| compound | system | method | remark | result |
|---|---|---|---|---|
| a free-standing (-111) film of 6 cation layers cut from monoclinic (P21/c) HfO2 | with 2 H2O taken up on each face per 44 Å² cell | r2SCAN+rVV10 | not checked against measurements | mean bond length in cation layer 1 (counted from the surface, mean of both faces) 2.128 Å; mean bond length in cation layer 2 (counted from the surface, mean of both faces) 2.124 Å; mean bond length in cation layer 3 (counted from the surface, mean of both faces) 2.123 Å |
| 4-cation-layer brookite TiO₂(210) slab in vacuum | 4 adsorbed H₂O per face per 73 Å² surface unit cell, indices based on a 9.2 × 5.4 × 5.1 Å unit cell | r2SCAN+rVV10 | not checked against measurements; sensitive to the arrangement of H | mean bond length in cation layer 1 (counted from the face with the higher vacuum level) 1.940 Å; mean bond length in cation layer 2 (counted from the face with the higher vacuum level) 1.944 Å; mean bond length in cation layer 3 (counted from the face with the higher vacuum level) 1.943 Å; mean bond length in cation layer 4 (counted from the face with the higher vacuum level) 1.938 Å |
| m-Hf₀.₅Zr₀.₅O₂ (111) slab in vacuum (P21/c, 5 cation layers) | Hf/Zr alternating plane by plane, after adsorption of 3 NH₃ per side per 49 Å² cell | r2SCAN+rVV10 | not checked against measurements | mean bond length in cation layer 1 (counted from the surface, mean of both faces) 2.139 Å; mean bond length in cation layer 2 (counted from the surface, mean of both faces) 2.132 Å; mean bond length in cation layer 3 (counted from the surface, mean of both faces) 2.133 Å |